compound & system & functional & remark & result \\
\hline
the aqueous cleavage of the Si-C bond of Si(OH)3-C6H5 (a cluster model of a low-k film, as made or after a plasma) by HF & 3 further explicit waters, etchant at 1 mol/L, direct path with no adduct & r²SCAN-D4/SMD//B3LYP-D4 & this method missed its lab check & activation free energy at 25 °C (largest rise from the reactants or any earlier minimum) 109.0 kJ mol⁻¹; log₁₀(k$_{TST}$/s⁻¹) per bond (25 °C, [etchant] = 1 M) -6.3 \\
aqueous oxidation of the Ge-Ge bond of Ge(OH)2-Ge on an edge of a ten-atom cage cut from germanium and capped with H, as on a (100) face (a cluster model of germanium) by peracetic acid & 3 more waters included explicitly, 1 mol dm⁻³ etchant, oxidation proceeds stepwise & r²SCAN-D4/SMD//B3LYP-D4 & this method missed its lab check; B3LYP-D4 and ωB97M-V disagree, so the saddle may be misplaced; ωB97M-V's barriers for Ge and SiGe are far above those from measured etch rates & activation free energy at 25 °C (largest rise from the reactants or any earlier minimum) 59.0 kJ mol⁻¹; log₁₀(k$_{TST}$/s⁻¹) per bond (25 °C, [etchant] = 1 M) 2.4 \\
rupture of the silicon–carbon bond of the low-k organosilicate model compound Si(OH)$_3$-CH$_3$ by the OH⁻ anion in an aqueous medium & with 6 extra explicit water molecules and 1 M etchant, via an associative route & ωB97M-V/SMD//B3LYP-D4 & this method missed its lab check; B3LYP-D4 and ωB97M-V disagree, so the saddle may be misplaced & activation free energy at 25 °C (largest rise from the reactants or any earlier minimum) 137.6 kJ mol⁻¹; log₁₀(k$_{TST}$/s⁻¹) per bond (25 °C, [etchant] = 1 M) -11.3; log10 k$_{Eyring}$ (second order, per bond, k in L mol⁻¹ s⁻¹, dilute limit, 25 °C) -9.1 \\
the aqueous cleavage of the In-Sb bond of InCl2(H2O)-SbH2 (a cluster model of InSb) by HF & 3 further explicit waters, etchant at 1 mol/L, an alternative to the lowest path found, a path on which the metal first binds the new group & ωB97M-V/C-PCM//B3LYP-D4 & this method missed its lab check; the vibrations don't confirm a saddle; the metal has fewer neighbors than in many solids, so may react far more easily than its film; the metal may hold too few waters; ωB97M-V's barriers on metals are below measured ones & activation free energy at 25 °C (largest rise from the reactants or any earlier minimum) 100.7 kJ mol⁻¹ \\
the aqueous cleavage of the In-P bond of In(OH)2(H2O)-PH2 (a cluster model of InP) by OH⁻ & 3 further explicit waters, etchant at 1 mol/L, hydrolysis & PBE0-D3(BJ)/SMD//B3LYP-D4 & this method missed its lab check; the metal has fewer neighbors than in many solids, so may react far more easily than its film; the metal may hold too few waters; ωB97M-V's barriers on metals are below measured ones & activation free energy at 25 °C (largest rise from the reactants or any earlier minimum) 111.6 kJ mol⁻¹; log₁₀(k$_{TST}$/s⁻¹) per bond (25 °C, [etchant] = 1 M) -6.8 \\
the aqueous cleavage of the Si-N bond of Si(NH2)2F-N(SiH3)2 (a cluster model of silicon nitride) by H2PO4⁻ & 3 further explicit waters, etchant at 1 mol/L, associative path & ωB97M-V/SMD//B3LYP-D4 & this method missed its lab check; probably overstates the barrier, as another protonated group would leave first; ωB97M-V's Si-N barriers are far below those from measured etch rates & activation free energy at 25 °C (largest rise from the reactants or any earlier minimum) 50.6 kJ mol⁻¹; log₁₀(k$_{TST}$/s⁻¹) per bond (25 °C, [etchant] = 1 M) 3.9 \\
neutral aqueous hydrolysis of Al(OH)$_2$(H$_2$O)–AsH$_2$ (a cluster mimicking AlAs) at the Al–As bond & 3 further explicit waters, in pure water, an alternative to the lowest path found, hydrolysis & LC-ωPBE-D3(BJ)/SMD//B3LYP-D4 & this method missed its lab check; the metal has fewer neighbors than in many solids, so may react far more easily than its film; the metal may hold too few waters; ωB97M-V's barriers on metals are below measured ones & activation free energy at 25 °C (largest rise from the reactants or any earlier minimum) 46.3 kJ mol⁻¹ \\
aqueous-phase Si–H bond scission by H2O with H$_3$PO$_4$ assistance in the Si model cluster Si(SiH$_3$)(OH)$_2$-H & with 3 extra explicit water molecules and 1 M etchant, via an associative route & r²SCAN-D4/SMD//B3LYP-D4 & this method missed its lab check & activation free energy at 25 °C (largest rise from the reactants or any earlier minimum) 73.3 kJ mol⁻¹; log₁₀(k$_{TST}$/s⁻¹) per bond (25 °C, [etchant] = 1 M) 0.0 \\
aqueous cleavage of the B-O bond of [BF3-OSiH3]⁻ (a cluster model of borosilicate glass) by water (helped by H3PO4) & +3 explicit H2O, [etchant] = 1 mol/L, alternative to the lowest-barrier path, dissociative & ωB97M-V/SMD//B3LYP-D4 & this method missed its lab check; rough, as a constrained structure stands in for a saddle & activation free energy at 25 °C (largest rise from the reactants or any earlier minimum) 133.7 kJ mol⁻¹ \\
breaking of the Si-N bond of Si(OSiH$_3$)$_2$(NH$_2$)-NHSiH$_3$ by HF together with H$_3$PO$_4$ in water (silicon oxynitride cluster model) & 3 additional explicit water molecules, 1 M preassociated etchant, associative pathway & PBE0-D3(BJ)/SMD//B3LYP-D4 & this method missed its lab check; probably overstates the barrier, as another protonated group would leave first; ωB97M-V's Si-N barriers are far below those from measured etch rates & activation free energy at 25 °C (largest rise from the reactants or any earlier minimum) 71.1 kJ mol⁻¹; base-10 logarithm of the per-bond Eyring rate in s⁻¹ at 25 °C and a pre-associated etchant concentration of 1 mol L⁻¹ 0.3 \\
SiH(SiH$_3$)$_2$-H + HO$_2$⁻ reaction (aqueous Si-H oxidation, cluster model of Si) & 2 more waters included explicitly, 1 mol dm⁻³ etchant, oxidation proceeds stepwise & PBE0-D3(BJ)/SMD//B3LYP-D4 & this method missed its lab check & activation free energy at 25 °C (largest rise from the reactants or any earlier minimum) 72.7 kJ mol⁻¹; log₁₀(k$_{TST}$/s⁻¹) per bond (25 °C, [etchant] = 1 M) 0.1 \\
neutral aqueous hydrolysis of Si(GeH$_3$)(OH)$_2$–GeH$_3$ (a cluster mimicking SiGe) at the Si–Ge bond & extra explicit H2O: 4, medium: pure water, mechanism: associative & LC-ωPBE-D3(BJ)/SMD//B3LYP-D4 & this method missed its lab check; ωB97M-V's barriers for Ge and SiGe are far above those from measured etch rates & activation free energy at 25 °C (largest rise from the reactants or any earlier minimum) 85.5 kJ mol⁻¹; log10 of the per-bond transition state theory rate in s⁻¹ at 25 °C in pure H2O -2.2 \\
HBr-induced splitting of GeH$_2$(OH)-SeGeH$_3$ (GeSe model cluster) at its Ge–Se bond under aqueous conditions & 1 M pre-complexed etchant, +3 explicit H2O, direct reaction, no adduct formed & ωB97M-V/SMD//B3LYP-D4 & this method missed its lab check; the vibrations don't confirm a saddle & activation free energy at 25 °C (largest rise from the reactants or any earlier minimum) 67.2 kJ mol⁻¹; base-10 logarithm of the per-bond Eyring rate in s⁻¹ at 25 °C and a pre-associated etchant concentration of 1 mol L⁻¹ 1.0 \\
the aqueous cleavage of the Hf-O bond of Hf(OH)3-OAl(OH)2(H2O) (a cluster model of doped or mixed HfO2) by HCl & 3 further explicit waters, etchant at 1 mol/L, its parts already together, an alternative to the lowest path found, a path on which the metal first binds the new group & PBE0-D3(BJ)/SMD//B3LYP-D4 & this method missed its lab check; the metal has fewer neighbors than in many solids, so may react far more easily than its film; the metal may hold too few waters; ωB97M-V's barriers on metals are below measured ones; forms with a further bridge, which can be much lower, were left out & activation free energy at 25 °C (largest rise from the reactants or any earlier minimum) 58.1 kJ mol⁻¹ \\
HF-induced splitting of Ti(OH)F$_2$-OTi(OH)$_3$ (TiO$_2$ model cluster) at its Ti–O bond under aqueous conditions & with 3 more explicit water molecules and 1 mol dm⁻³ etchant, entering group attaches to the metal first, not the most favourable route found & LC-ωPBE-D3(BJ)/SMD//B3LYP-D4 & this method missed its lab check; the metal has fewer neighbors than in many solids, so may react far more easily than its film; the metal may hold too few waters; ωB97M-V's barriers on metals are below measured ones; forms with a further bridge, which can be much lower, were left out & activation free energy at 25 °C (largest rise from the reactants or any earlier minimum) 54.0 kJ mol⁻¹ \\
neutral aqueous hydrolysis of SiF$_3$–OSi(OH)$_3$ (a cluster mimicking SiO$_2$) at the Si–O bond & no additional explicit H2O molecules, 1 mol/L etchant, associative route & ωB97M-V/SMD//B3LYP-D4 & this method missed its lab check & activation free energy at 25 °C (largest rise from the reactants or any earlier minimum) 115.4 kJ mol⁻¹; log10 of the per-bond transition state theory rate in s⁻¹ at 25 °C in pure H2O -7.4 \\